First-principles data

Task: estimate the r²SCAN+U result for Li3Fe2O5 [C2].
Answer: density 4.04 g/cm³ and energy above competing phases 22 meV/atom

Q: What does DFT (r2SCAN) give for Eu3Ga2P4 [C2/c]?
A: The density is 5.64 g/cm³, the energy above competing phases is 5 meV/atom, the cohesive energy is 3.93 eV/atom and the states at Fermi level is 0.06 per eV per atom.